First-principles data

[DFT-r2SCAN] yttrium cobalt germanide YCo2Ge2 in I4/mmm, no. 139, (001) slab, terminated by a half-occupied layer of Y over Ge: moment within spheres of topmost atoms (Co) = 1.04 μB
[r2SCAN with HSE06 band edges] 3R β-CCuNS in R3m, no. 160, chlorine dopant on a sulfur site, in equilibrium with the phases into which the crystal would decompose: formation energy with Fermi level in mid gap = 0.18 eV
[r2SCAN with HSE06 band edges] Pb2ZrTiO6 in R3m, S on O's site, site 9b at 0.17 0.83 0.29 (remark: further charges may be stable): emission width at 300 K (electron capture at charge +4) = 0.52 eV
[r2SCAN with HSE06 band edges] barium lanthanum tantalum oxide Ba2LaTaO6 in P21/c, no. 14, yttrium dopant on a barium site (remark: further charges may be stable): zero phonon line (hole capture at charge 0) = 4.68 eV, relaxation energy (hole capture at charge 0) = 0.95 eV, mean phonon energy (hole capture at charge 0) = 70 meV, lower bound on the Huang Rhys factor (hole capture at charge 0) = 13.5, classical barrier to nonradiative capture (hole capture at charge 0) = 3.68 eV, emission peak if radiative (hole capture at charge 0) = 3.74 eV
[r2SCAN with HSE06 band edges] gallium aluminum arsenide GaAl3As4 in P-43m, no. 215, carbon dopant on an arsenic site: transition level above valence band (0/-1) = 0.07 eV, transition level below conduction band (0/-1) = 1.82 eV
[DFT-HSE06] Ruddlesden-Popper CdCl4Rb2(101) surface, terminated by a half-occupied layer of Cl over Rb, from the bulk band edges: electron affinity = 2.5 eV
[DFT-r2SCAN] iron germanide Fe3Ge4 in C2/m, no. 12, (010) slab, terminated by Fe3Ge4 over Fe3Ge4: work function = 4.5 eV
[r2SCAN+rVV10] F2OPt(010) surface in Pca21, no. 29, terminated by F over F and Pt: calculated gap at face = 1.02 eV
[DFT-r2SCAN] sinoite (N2OSi2), hydrogen in an interstitial position complexed with a nitrogen antisite on the oxygen site: transition level above valence band (+1/0) = -1.22 eV, transition level above valence band (0/-2) = 4.79 eV
[DFT-r2SCAN] HfCo0.767Rh0.233 in Pm-3m, no. 221, configurationally random alloy: mean nearest neighbour distances (Hf–Rh) = 2.79 Å, mean nearest neighbour distances (Hf–Co) = 2.76 Å
[DFT-r2SCAN] copper rhodium tin sulfide CuRhSnS4 in Imma, no. 74, (011) slab, terminated by a half-occupied layer of Sn over Cu: tensile surface stress averaged over directions = 0.2 N/m
[r2SCAN+U] calcium cobalt oxide Ca5CoO6 in C2/m, no. 12, (10-1) slab, terminated by Ca5CoO6 over Ca5CoO6: surface energy = 0.8 J/m²
[r2SCAN with HSE06 band edges] ZnBeSe2 in I-42d, Be on Zn's site, in the growth that favours it most: formation energy with Fermi level at valence band top (charge 0) = 0.09 eV, formation energy with Fermi level at valence band top (charge -2) = 7.68 eV
[r2SCAN with HSE06 band edges] AgSnO(AsO4) in C2/c, N on O's site, site 8f at 0.1 0.21 0.62, in equilibrium with the phases into which the crystal would decompose: formation energy with Fermi level in mid gap = 3.75 eV
[r2SCAN with HSE06 band edges] AsPSnZn in I212121, no. 24, oxygen dopant on an arsenic site: transition level above valence band (+1/-1) = 0.65 eV, transition level below conduction band (+1/-1) = 0.49 eV
[DFT-HSE06] Ag2S3Te(010) surface in Cmc21, no. 36, terminated by S over Te and Ag2S2, from the bulk band edges: ionization energy = 5.9 eV
[DFT-r2SCAN] magnesium zinc fluoride MgZn2F6 in P42/mnm, no. 136, (110) slab, terminated by 3 F over Mg2Zn4F6: surface energy = 0.7 J/m²
[r2SCAN with HSE06 band edges] α-quartz O2Si (remark: only lower bounds): p type limit above valence band = 0.16 eV, n type limit below conduction band = -0.06 eV
[r2SCAN+rVV10] indium aluminum arsenide In2AlAs3 in I-4m2, no. 119, small hole polaron (remark: no self-trapped carrier was found): trapping energy = 0.00 eV
[DFT-r2SCAN] hafnium zirconium oxide HfZrO4 in P-4m2, no. 115, (001) slab, terminated by O over Hf, from the bulk band edges: ionization energy = 8.3 eV
[r2SCAN+rVV10 with HSE06 band edges] In3AlSb4 in I-42m, In on Al's site, in the growth that favours it most: formation energy with Fermi level at valence band top (charge 0) = 0.01 eV
[r2SCAN+rVV10] C8H12Cu2O8P2(011) surface in P21/c, no. 14, terminated by H (out of HO) over H (out of CH2O3), O, a half-occupied layer of H, 3 H, Cu, H, CHO3 (out of CH2O3), O (out of HO) and CuC: empty surface states below conduction bottom = 0.77 eV, tensile surface stress averaged over directions = 0.3 N/m
[DFT-r2SCAN] C in Fd-3m, Cl migration by the interstitial mechanism, diamond-cubic, charge +1: migration barrier (in all three dimensions) = 0.71 eV
[DFT-r2SCAN] Hf-Sn compound HfSn in P213, no. 198, (111) slab, terminated by Hf over 3 Sn: work function = 3.7 eV
[DFT-HSE06] Cu2Ga2TeS3 in C2, (11-1) surface, ending in CuGaTeS over Cu, from the bulk band edges: electron affinity = 3.8 eV
[DFT-HSE06] GeO3Sr in P-1, no. 2, germanium self-interstitial (remark: further charges may be stable): transition level above valence band (+4/+2) = 1.74 eV, transition level below conduction band (+4/+2) = 3.51 eV, transition level above valence band (+2/0) = 3.62 eV, transition level below conduction band (+2/0) = 1.63 eV
[DFT-r2SCAN] Nb5B6 in Cmmm, (001) surface, ending in Nb3B2 over Nb2B4: work function = 4.1 eV
[r2SCAN with HSE06 band edges] SrSiO3 in Pm-3m, N on O's site: transition level above valence band (+1/0) = 1.31 eV, transition level below conduction band (+1/0) = 3.41 eV, transition level above valence band (0/-1) = 2.18 eV, transition level below conduction band (0/-1) = 2.54 eV
[DFT-HSE06] In4P6S18(101) surface in P21/c, no. 14, terminated by 2 S (out of In2P2S6) over PS3 (out of InP2S6), InPS3 (out of InP2S6), In2P2S4 (out of In2P2S6) and InP2S6, from the bulk band edges: ionization energy = 6.9 eV
[r2SCAN with HSE06 band edges] aragonite (CCaO3), calcium monovacancy (remark: further charges may be stable): transition level above valence band (-1/-2) = 2.21 eV, transition level below conduction band (-1/-2) = 4.01 eV
[DFT-r2SCAN] gallium aluminum phosphide GaAl2P3 in Cc, no. 9, (101) slab, terminated by GaAl2P3 over GaAl2P3, from the bulk band edges: ionization energy = 5.8 eV
[DFT-HSE06] strontium scandium oxide Sr3Sc2O6 in I4/mmm, no. 139, nitrogen dopant on an oxygen site, site 4e at 0 0 0.3: transition level above valence band (+2/+1) = 1.24 eV, transition level below conduction band (+2/+1) = 2.80 eV, transition level above valence band (+1/0) = 1.29 eV, transition level below conduction band (+1/0) = 2.76 eV, transition level above valence band (0/-1) = 1.65 eV, transition level below conduction band (0/-1) = 2.40 eV